DFT results

| Compound | Space group | Case | Method | Remark | Result |
|---|---|---|---|---|---|
| niobium trialuminide | I4/mmm | Y-for-Al substitution (Y_{Al}), the lowest of the inequivalent sites | RPBE on r2SCAN geometries | not checked against measurements | defect formation energy of dissolved Y, chemical potentials fixed by bulk Y and bulk Al 1.73 eV |
| zirconium diboride | P6/mmm | AlB2-type structure, in tension along [10-10], other stresses relaxed | r2SCAN | - | ΔV/V0 at 1% tensile strain 0.7 %; ΔV/V0 at 2.5% tensile strain 1.7 %; ΔV/V0 at 5% tensile strain 3.5 %; ΔV/V0 at 7.5% tensile strain 4.9 %; ΔV/V0 at 8.8% tensile strain 5.5 %; ΔV/V0 at 10% tensile strain 6.1 % |